orthorhombic manganese indium cobalt silicide (Mn₄InCo₇Si₄) [Immm], near configuration / DFT (r2SCAN) / closest separation of the In atom pair: 3.003 Å
monoclinic tantalum niobium molybdenum phosphide (TaNbMoP₃) [Cm] / PET-OMat-S (machine-learned potential) / lowest ω_opt(Γ) (< 0 if imaginary): 133.6 cm-1
hexagonal intermetallic RuRh₃(10-10) surface [P6₃/mmc], 9.3 Å thick film / DFT (LDA) (remark: doubtful: it includes the strain energy of another functional's geometry) / surface energy σ: 2.84 J m⁻²
monoclinic calcium manganese aluminum oxide (Ca₂MnAlO₅) [Cm] / hybrid DFT (HSE06) / highest spin magnetic moment among all atomic sites: 3.478 μB
AuZn5 [P-62m], (10-10) surface, 4.1 Å film / PET-OMat-S (machine-learned potential) / surface energy σ: 0.80 J m⁻²
tetragonal intermetallic La₅PtZn₄(110) surface [P4/mmm], 5.2 Å thick film / HSE03 / calculated band gap: 0.00 eV
CaTe3O8 [C2/c], P substituting for O (site 2 of 4), 1 in 16 / MGGAC / calculated maximum gap around the Fermi energy: 1.168 eV / calculated E_gap (HOMO-LUMO): 1.168 eV
Cs2PdCl4 [P4/mmm] / GW (G0W0@r2SCAN) / calculated maximum gap around the Fermi energy: 4.744 eV / calculated E_gap (HOMO-LUMO): 4.744 eV
Ba4Au3 [P-1], Hf substituting for Ba (5-fold site), 1 in 20 / BEEF-vdW / average DOS within approximately ±0.4 eV of the Fermi level: 0.820 states/eV per atom
orthorhombic intermetallic TiCoAl(001) surface [Cmcm], 8.0 Å thick film / optB86b-vdW / average DOS within approximately ±0.2 eV of the Fermi level: 0.880 states/eV per atom
monoclinic ordered CaS₀.₈Se₀.₂(010) surface [C2/m], 6.0 Å thick film / HSE12s / calculated minimum vertical band gap: 2.248 eV
SrAl2 [P6/mmm], (11-20) surface, 11.6 Å film / DFT (r2SCAN) / workfunction: 3.79 eV
monoclinic PbHgGe₄Se₄Te₂ [Cm] / DFT (r2SCAN) (remark: doubtful: it includes the strain energy of another functional's geometry) / mixing energy relative to PbGe₂Se₂Te and HgGe₂Se₂Te in the P3m1 structure: 8.609 meV per atom
Ca2AgSi3 [Fmmm], Sn substituting for Si (site 2 of 2), 1 in 12 / optB86b-vdW / average DOS within approximately ±0.4 eV of the Fermi level: 0.245 states/eV per atom
Sr2ZnAsBi [Cmc21], neutral Bi vacancy, 30-atom cell, from the pure elements / TM (remark: doubtful: it includes the strain energy of another functional's geometry) / energy of formation: 2.78 eV
CrRh3 [I4/mmm] / TASK / average DOS within approximately ±0.2 eV of the Fermi level: 1.012 states/eV per atom / average v_F: 4.064 10⁵ m/s / spin polarization near E_F: 16.62 % / highest spin magnetic moment among all atomic sites: 3.379 μB
tetragonal intermetallic Sr₅AgZn₄(101) surface [P4/mmm], 11.2 Å thick film / DFT (r2SCAN) / average DOS within approximately ±0.2 eV of the Fermi level: 0.713 states/eV per atom
orthorhombic yttrium palladium germanide (Y₂PdGe) [Amm2], (010) facet, 5.8 Å thick film / DFT (PBEsol) / surface energy σ: 1.49 J m⁻²
CsSnFBr2 [P21/m] / DFT (r2SCAN) / E_f: -1.89 eV per atom
orthorhombic BaH₄P₂O₈, V_H⁰ defect (site 2 of 2), supercell size: 60 atoms / DFT (r2SCAN) / calculated maximum gap around the Fermi energy: 5.227 eV / calculated E_gap (HOMO-LUMO): 1.151 eV
triclinic zinc bismuth fluoride (ZnBi₂F₁₂) [P-1], two-dimensional (2D) nanosheet, layer count 2 / DFT (LDA) / calculated band gap: 2.16 eV
tetragonal platinum aluminum germanide (PtAl₄Ge) [P4/mmm], (101) facet, 10.3 Å thick film / BLYP (remark: doubtful: it includes the strain energy of another functional's geometry) / surface energy σ: 0.60 J m⁻²
ScInW2O8 [P-3m1], neutral W vacancy, 36-atom cell, from the pure elements / optB86b-vdW (remark: doubtful: it includes the strain energy of another functional's geometry) / energy of formation: 4.29 eV
tetragonal intermetallic Sr₂MgIn₇ [P-4m2], Srᵢ⁰ defect, 40-atom cell, chemical potentials of the pure elements / r2SCAN+D3(BJ)-ATM+SOC (remark: doubtful: it includes the strain energy of another functional's geometry) / energy of formation: 1.78 eV
cubic intermetallic YScAuAg [F-43m] / DFT (PBEsol) / E_f: -0.57 eV per atom
orthorhombic iridium boride (Ir₃B₂) [Fdd2], Ir_B⁰ defect, supercell size: 30 atoms / DFT (LDA) / average DOS within approximately ±0.4 eV of the Fermi level: 0.580 states/eV per atom
monoclinic Y₆C₂PS₃ [C2/m], B_C defect, on 1 of 6 sublattice sites / DFT (r2SCAN) / average DOS within approximately ±0.4 eV of the Fermi level: 0.152 states/eV per atom
δ-WN [P-6m2], B_N defect, 5.56% B-doped / hybrid DFT (HSE06) / average DOS within approximately ±0.4 eV of the Fermi level: 0.370 states/eV per atom
tetragonal lanthanum tantalum iridium silicide (La₂TaIr₃Si₄) [P-4m2], W_Ta defect, on 1 of 4 sublattice sites / DFT (r2SCAN) / average DOS within approximately ±0.4 eV of the Fermi level: 0.576 states/eV per atom
orthorhombic ordered K₀.₅Na₀.₅C [Pnma], Cs_K defect, on 1 of 8 sublattice sites / revPBE0 / calculated maximum gap around the Fermi energy: 6.131 eV / calculated E_gap (HOMO-LUMO): 6.131 eV
PdSe2 [Pa-3] / PBEsol+DMFT / highest long-lived on-site d-electron moment in the paramagnetic (PM) phase: 0.094 μB / maximum instantaneous local moment of a d shell: 0.893 μB
CdO [I4/mcm], (100) surface, 7.6 Å film / DFT (r2SCAN) / ionization energy: 5.06 eV